crystal & case & method & transition-state Ru–C bond length for the bond being broken [Å] & magnitude of the TS imaginary frequency with the slab atoms held fixed [cm-1] & net Bader charge of the adsorbate at the transition state [e] & zero-point energy correction to the forward activation energy [eV] \\
\hline
reaction Ru(CH2CHCHCH)(PhEt)* → Ru(PhEt)* + CH2CHCHCH* on Ru(10-15) & PhEt: ethylbenzene & rev-vdW-DF2 & 2.49 & 235 & -0.74 & -0.04 \\